First-principles data

formula, symmetry, system, method, remark, result
sphalerite zinc selenide, -, substitutional carbon impurity at the zinc site, DD-RSH-CAM, -, (-/2-) charge transition level above the VBM 2.63 eV; (-/2-) charge transition level below the CBM 0.45 eV
hafnon (hafnium silicate), -, "substitutional lanthanum impurity at the hafnium site neighboring a substitutional nitrogen impurity at the oxygen site, global-minimum configuration found for each charge state", DD-r²SCAN, the pair may not be bound; not checked against measurements, (0/-) charge transition level above the VBM 2.86 eV; pressure coefficient of ε(0/-1) − EV 0 meV/GPa; pressure coefficient of EC − ε(0/-1) 25 meV/GPa
free-standing TiS3 monolayer with Cl on an outer S site, -, -, r²SCAN+rVV10, depends on the cell's size; such values missed their lab check, (0/-) charge transition level above the VBM 0.31 eV; (0/-) charge transition level below the CBM 0.21 eV; defect level ε(0/-1) with respect to the vacuum level -5.28 eV
bixbyite indium oxide, -, "substitutional gallium impurity at the indium site, global-minimum configuration found for each charge state", HSE06, not checked against measurements, (+/0) charge transition level above the VBM 0.23 eV; pressure coefficient of ε(+1/0) − EV -13 meV/GPa; pressure coefficient of EC − ε(+1/0) 50 meV/GPa
Al interstitial in a-Hf2Si2O5N2, -, "ground-state site in each structural model, averaged over models", HSE06 on r²SCAN geometries, "not checked against measurements; a learned potential made the glass; charge or spin leaves the guest in some cells; a charge between them is left out, as it didn't stay on the guest", (3+/+) charge transition level above the VBM 2.69 eV
rock-salt PbSe, Fm-3m, Si on Pb's site, HSE06, "spin-orbit coupling matters here, and is left out; this method missed its lab check", (2+/0) charge transition level above the VBM 0.51 eV; (2+/0) charge transition level below the CBM 0.21 eV
monoclinic hafnium oxide, "P21/c, monoclinic", "substitutional lanthanum impurity at the hafnium site neighboring a substitutional zirconium impurity at the hafnium site, total spin moment of 2 μB in the +1 charge state and 1 μB in the 0 charge state", HISS, the host itself traps this carrier about as well; this method missed its lab check, (+/0) charge transition level above the VBM 0.70 eV; (+/0) charge transition level below the CBM 5.87 eV
MgZn7Se8, "F-43m, cubic", "molybdenum at an interstitial site, ordered phase of the alloy", G0W0@r²SCAN + r²SCAN relaxation energies, a lower state may be missing; less sure for a partly filled d or f shell; the host's gap may be too narrow; a doubtful quasiparticle; not converged with the cell's size; not checked against measurements, (+/0) charge transition level above the VBM 2.49 eV
4H-SiC, P63mc, "Cl on C's site next to interstitial F, on the hexagonal site of C, net spin 0 μB at charge 0 and 1 μB at charge -1, in a metastable form at charge 0", DD-r²SCAN, -, (0/-) charge transition level above the VBM 3.00 eV; (0/-) charge transition level below the CBM 0.51 eV
As_Sn point defect in suspended monolayer 1T-SnSe2, -, -, r²SCAN+rVV10 + SOC, such values missed their lab check, (+/0) charge transition level above the VBM -0.06 eV; (+/0) charge transition level below the CBM 1.13 eV; defect level ε(+1/0) with respect to the vacuum level -6.35 eV; (0/-) charge transition level above the VBM 0.63 eV; (0/-) charge transition level below the CBM 0.45 eV; defect level ε(0/-1) with respect to the vacuum level -5.66 eV
c-boron arsenide, -, argon at an interstitial site, DD-RSH-CAM, the carriers may be the host's own; a lower state may be missing; not converged with the cell's size; this method missed its lab check, (+/0) charge transition level above the VBM 0.66 eV; (+/0) charge transition level below the CBM 1.14 eV
β-silicon nitride, -, "substitutional magnesium impurity at the silicon site neighboring silicon on the nitrogen site, N site type: 3 × Si at mean 1.73 Å, spin polarization 1 μB at q = 0 and 0 μB at q = -1, metastable minimum used for q = 0", DD-r²SCAN, it has rearranged away from the named sites, (0/-) charge transition level above the VBM 4.10 eV; (0/-) charge transition level below the CBM 2.85 eV